C$_{12}$H$_{12}$CrO$_{6}$ (space group R3) was studied in rVV10 (remark: doubtful: the result may have an error that comes from the set-up or the analysis), where its effective mass of electrons equals 4.62 m₀.
Within r2SCAN+D3(BJ), C$_{8}$H$_{10}$N$_{14}$O$_{4}$ (space group P$\bar{1}$) (+2% biaxial (001) strain at constant perpendicular cell length) (remark: doubtful) is found to have an effective mass of electrons of 4.41 m₀.
C8H18N2Te4 (space group C2/m) was studied in r2SCAN+D3(BJ), where its effective mass of electrons equals 1.23 m₀.
Within GFN1-xTB (tight binding), brookite titanium(IV) oxide (shear strain of +5.4% between the [001] and [100] directions) (remark: doubtful) is found to have an effective mass of electrons of 2.93 m₀. When unstrained TiO2 (anatase, I41/amd) is measured, the electron mass is 1 m_e (single crystal).
B5NPAs3 (space group Imm2) was studied in TASK, where its effective mass of electrons equals 0.30 m₀.
SrTiO3 (space group P4mm) was studied in rev-vdW-DF2, where its effective mass of electrons equals 0.57 m₀. In experiments on SrTiO3 (phase not stated), the electron mass is 5 m_e (1.4e+20 carriers per cm³, 0.3 to 4 K, density-of-states, all ellipsoids, n-type, electronic heat capacity).
Within mBJ, Zr$_{2}$SrBaO$_{6}$ (space group Amm2) (+2% biaxial (100) strain at constant perpendicular cell length) (remark: doubtful: the result may have an error that comes from the set-up or the analysis) is found to have an effective mass of electrons of 0.74 m₀.
Within LDA, tetragonal perovskite potassium metaniobate (shear strain of +3.6% between the [110] and [001] directions) (remark: doubtful: the cells may differ in a second way, such as a distortion that only some of them made, so their differences needn't come from the stated change) is found to have an effective mass of electrons of 0.41 m₀.
AuLiH$_{2}$S$_{2}$ (space group Pm) (at 12 gigapascals) was studied in r²SCAN (remark: doubtful), where its effective mass of electrons equals 0.36 m₀.
Within r²SCAN, Cd$_{2}$TeSO$_{8}$ (space group P$\bar{4}$m2) (at 0.5 gigapascals) (remark: doubtful: the cell may not be fully relaxed) is found to have an effective mass of electrons of 0.51 m₀.
Within GGA-PBEsol, Li2CdSiS2Se2 (space group Pm) is found to have an effective mass of electrons of 0.23 m₀.
CBrN (space group R3m) was studied in r2SCAN+rVV10 (remark: doubtful), where its effective mass of electrons equals 1.01 m₀.
Within LDA, C$_{4}$H$_{3}$N$_{3}$ (space group Pc) (remark: doubtful) is found to have an effective mass of electrons of 3.78 m₀.
MgGa2GeO6 (space group R3) was studied in r²SCAN, where its effective mass of electrons equals 0.29 m₀.
PbInTlCaCl$_{6}$ (space group R3) (keeping the CaTlInPbBr$_{6}$ lattice) was studied in r²SCAN, where its effective mass of electrons equals 0.82 m₀.
Sr$_{5}$Se$_{2}$S$_{2}$Te (space group Immm) was studied in r²SCAN (remark: doubtful), where its effective mass of electrons equals 0.42 m₀.
Within rVV10, C6H14N2Te10 (space group P-1) (-0.8% uniaxial strain along [100]) is found to have an effective mass of electrons of 0.46 m₀.
Sr4Bi3SbO14 (space group C2/m) was studied in GGA-PBEsol, where its effective mass of electrons equals 0.27 m₀.
Within GGA-PBEsol, RhCaO$_{6}$Br (space group P312) (remark: doubtful: two programs disagree under PBEsol) is found to have an effective mass of electrons of 1.66 m₀.
Within r2SCAN+rVV10, ZnMoO4 (space group C2/c) is found to have an effective mass of electrons of 3.97 m₀.
Within rVV10, C$_{8}$H$_{4}$As$_{2}$ (space group P2$_{1}$/c) (at 4 gigapascals) (remark: doubtful: the cell isn't fully relaxed) is found to have an effective mass of electrons of 0.58 m₀.
Within rVV10, CH$_{7}$N$_{7}$O$_{4}$ (space group Pc) (remark: doubtful) is found to have an effective mass of electrons of 5.92 m₀.
Within TASK, La$_{2}$S$_{2}$HF (space group P$\bar{6}$m2) is found to have an effective mass of electrons of 0.52 m₀.
Within rVV10, C17H15NO4 (space group P1) (remark: doubtful) is found to have an effective mass of electrons of 5.23 m₀.